Simulation summary

r2SCAN+rVV10 run on Si2Cl6 adsorbed at the bare (100) facet of MgO, coverage 0.71 per nm², intact (remark: a bond of the surface opens) finished: shortest bond from adsorbate Cl to surface Mg = 2.55 Å, shortest bond from adsorbate Si to surface O = 1.65 Å, largest change in Si-Cl bond length on adsorption = 0.234 Å, largest change in Si-Si bond length on adsorption = 0.073 Å